Calculated properties

Rb₂Ag₂CdHgSe₄ in #21 by PBEsol → directional harmonic mean hole mass ⟨1/mh*⟩⁻¹ 1.438 m_0, Hill-averaged shear modulus GH 11.52 GPa, aggregate Young's modulus Y (VRH) 30.43 GPa, highest zone-center phonon frequency of the computed cell 166.8 cm^-1, ΔH_mix relative to RbAgHgSe₂ (I4̄m2) and RbAgCdSe₂ (I4̄m2) 0.851 meV atom⁻¹, Poisson's ratio (Voigt–Reuss–Hill average) 0.321
Ag₄CuIn in #123, neutral Cu-site vacancy (VCu), 24-atom cell, μi = μi(pure element) by PBEsol → ΔEf 0.51 eV
RuCoNi2Al4 in P4/mmm, neutral Al vacancy, 32-atom cell, from the pure elements by r2SCAN → ΔEf 3.36 eV
Ti₄CoPt₃Si₄ in #6, neutral Ti-site vacancy (VTi) (next to 1 Co, 5 Pt, 5 Si and 4 Ti), 24-atom cell, μi = μi(pure element) by r2SCAN → ΔEf 3.31 eV
CaYPt₂ in #225, (110) face, slab thickness = 4.9 Å by PBEsol (remark: doubtful) → density of states within about 0.2 eV of the Fermi energy 0.689 states/eV per atom
Co₂HfSi₂ in #139, La on the Hf site (LaHf), 1/5 substitution by MS-B86bl (remark: doubtful: it includes the strain energy of another functional's geometry) → substitution energy 0.89 eV
Ti₃GeN in #63, neutral C at an interstitial site (Cᵢ), supercell of 30 atoms by r2SCAN → density of states within about 0.4 eV of the Fermi energy 0.499 states/eV per atom
Cd8S7Se in Pmm2 by HSE12 → calculated maximum gap around the Fermi energy 2.249 eV, calculated HOMO-LUMO gap 2.249 eV
SrGa₂Si₂ in #164, (112̄0) face, slab thickness = 4.2 Å by HSE06 → ionization potential (IP) 4.13 eV
Ti₄Co₇Ge₃Si₃ in #160, Ni on the Co site (NiCo) (12-fold site), 1/14 substitution by HSE06 (remark: doubtful: the cells may differ in a second way, such as a distortion that only some of them made, so their differences needn't come from the stated change) → substitution energy -0.38 eV
AuAg6In2 in C2/m, neutral In vacancy, 36-atom cell by SOGGA → density of states within about 0.4 eV of the Fermi energy 0.295 states/eV per atom
CaPdO₃ in #182 by HSE06 → average volume per atom 13.5 Å^3/atom